Simulation summary

r2SCAN on r2SCAN+rVV10 geometries run on clean NiAl(110) surface, surface Al atom (bonded to 8 Ni and 5 Al, and to N of the adsorbate; 2.0 Å below the adsorbate-free surface's top heavy atom) beside reacted NF3 (split into N (on Al and Ni) and 3 × F (on Al)), coverage 1.08 × 10¹⁴ cm⁻² (remark: other products may be lower) finished: Bader charge of Al (ground state) = 1.92 e, Bader charge of Al (with the core hole, counting its charge) = 0.51 e
DFT (r2SCAN) run on amorphous-phase InGaZnO4, Zn atom (bonded to 4 O; 2.72 Å from the defect) at an O vacancy holding one H (charge -1; as H on metal; the missing O was bonded to 1 In, 1 Ga and 1 Zn; nearest metals Ga at 1.8 Å, Zn at 2.1 Å, In at 2.6 Å, Zn at 2.7 Å and Zn at 3.3 Å) (remark: such values missed their lab check; a learned potential made the glass; it may ionize in a larger cell; metals trap two of the electrons, and in HSE06 such forms are almost never as stable as charge +1; includes a lasting rearrangement of the glass; the sign means little, as η is near 1) finished: quadrupole coupling C_Q of ⁶⁷Zn = -19.0 MHz, field-gradient asymmetry η = 0.91
r2SCAN + a Boltzmann size-effect model run on MgAu2Ga (P6_3/mmc), (10-10)-oriented single crystal, current direction [-12-10], completely diffuse boundary scattering at the surfaces (remark: not checked against measurements; its bulk resistivity comes from a calculation that missed its lab check) finished: square-wire resistivity at 295 K (5 nm wide) = 27.8 μΩ cm, square-wire resistivity at 295 K (10 nm wide) = 17.0 μΩ cm, square-wire resistivity at 295 K (20 nm wide) = 11.6 μΩ cm
r2SCAN-D4//ωB97X-D3(BJ) run on the gas-phase dissociative electron attachment e⁻ + GeMe(OH)3 → GeMe(OH)2⁻ + OH (remark: not checked against measurements) finished: thermochemical threshold energy at 0 K = 2.63 eV
ωB97M-V//PBE0-D3(BJ) run on gas-phase reaction Ge(NEt2)4 + H2S → Ge(NEt2)3(SH) + HNEt2 (remark: not checked against measurements) finished: reaction enthalpy at 298 K = -36.9 kJ/mol, Gibbs energy of reaction at 298 K and 1 bar = -51 kJ/mol, Gibbs energy of reaction at 500 K and 1 bar = -60 kJ/mol, Gibbs energy of reaction at 700 K and 1 bar = -70 kJ/mol
RPBE//rev-vdW-DF2 run on transfer of SiI from adsorbed cyclo[C(CH3)(SiI)CHCHCHCH] to the Si-terminated (011) face of PtSi (axis order b < a < c) to leave an adsorbed MeCp ligand (remark: the saddle is mainly another motion than the bond's breaking; further bonds break past the saddle) finished: activation barrier from the adsorbed reactant = 0.76 eV
DFT (r2SCAN) run on F on O's site in amorphous In-Ga oxide (In:Ga = 1:2), at an O site originally bonded to Ga at 1.83 Å, In at 2.06 Å, In at 2.15 Å, Fermi level at the conduction band minimum, against ½F2 and ½O2 (remark: a learned potential made the glass; not checked against measurements; one site in one model) finished: formation energy (charge +1) = -0.55 eV, formation energy (charge -1) = 0.12 eV
B2GP-PLYP-D3(BJ)//ωB97X-D3(BJ) run on gas-phase ion-pair formation e⁻ + Ga(CH2SiMe3)Cl2 → GaCl2⁻ + CH2SiMe3⁺ (rearranged) + e⁻ (remark: not checked against measurements) finished: thermochemical threshold energy at 0 K = 6.75 eV